{"compound": "Sc4ZnC2Pb", "space_group": "P-6m2", "method": "r²SCAN-L", "density of states within about 0.2 eV of the Fermi energy [states/eV per atom]": 0.710}
{"compound": "Cd2ZnSb2", "space_group": "P3m1", "method": "PBEsol", "density of states within about 0.2 eV of the Fermi energy [states/eV per atom]": 0.295, "VRH shear modulus G [GPa]": 14.64, "Hill Young's modulus EH [GPa]": 40.20, "C11 [GPa]": 69.83, "C12 [GPa]": 50.24, "C13 [GPa]": 37.29}
{"compound": "Pt6Ag2Zn", "space_group": "Fmmm", "method": "HSE06", "density of states within about 0.2 eV of the Fermi energy [states/eV per atom]": 0.522}
{"compound": "Hf3S5Te", "space_group": "P3m1", "method": "LDA", "density of states within about 0.2 eV of the Fermi energy [states/eV per atom]": 0.201}
{"compound": "Hf3SiC", "space_group": "Cmcm", "system": "-1.6% biaxial strain in the (001) plane", "method": "BLYP", "density of states within about 0.2 eV of the Fermi energy [states/eV per atom]": 0.547}
{"compound": "UPdSn", "space_group": "P63/mmc", "measured": "UPdSn (GaGeLi type, P63mc): ordered moment 2 μB (for U, approximate value)", "method": "LDA", "density of states within about 0.2 eV of the Fermi energy [states/eV per atom]": 1.650, "spin polarization near the Fermi level [%]": 42.27, "maximum local spin moment [μ_B]": 1.758}
{"compound": "Co2VSi2", "space_group": "I4/mmm", "method": "r²SCAN+SOC", "remark": "doubtful: a missing or small moment may come from starting with too little spin, or none", "density of states within about 0.2 eV of the Fermi energy [states/eV per atom]": 0.585}
{"compound": "LuPt2Ni", "space_group": "P4/mmm", "method": "mTASK", "density of states within about 0.2 eV of the Fermi energy [states/eV per atom]": 0.545, "average Fermi velocity [10⁵ m/s]": 3.960, "spin polarization near the Fermi level [%]": -64.62, "maximum local spin moment [μ_B]": 0.563}
{"compound": "IrCo4Pt2", "space_group": "R3m", "method": "r2SCAN", "density of states within about 0.2 eV of the Fermi energy [states/eV per atom]": 0.880, "spin polarization near the Fermi level [%]": -44.48, "maximum local spin moment [μ_B]": 2.013}
{"compound": "Ba2InP2", "space_group": "Cmc21", "system": "+1% biaxial strain in the (001) plane", "method": "LDA", "remark": "doubtful", "density of states within about 0.2 eV of the Fermi energy [states/eV per atom]": 0.313}
{"compound": "HfW3C2N2", "space_group": "R-3m", "method": "OFR2", "density of states within about 0.2 eV of the Fermi energy [states/eV per atom]": 0.573}
{"compound": "UCo5Si3", "space_group": "P4/mmm", "system": "+2.25% biaxial strain in the (001) plane, other dimensions held", "method": "AM05", "remark": "doubtful: a control may not isolate what it is meant to, or may not be quite as described", "density of states within about 0.2 eV of the Fermi energy [states/eV per atom]": 1.666, "maximum local spin moment [μ_B]": 1.396}